gas-phase reaction TiCl3(NH2) → TiCl2(NH2) + Cl
functional: ωB97M(2)//PBE0-D3(BJ)
bond dissociation enthalpy at 298 K: 389.8 kJ/mol

gas-phase reaction Sc(OMe)3 → Sc(OMe)2 + OMe
functional: ωB97M(2)//PBE0-D3(BJ)
remark: not checked against measurements
bond dissociation enthalpy at 298 K: 466.9 kJ/mol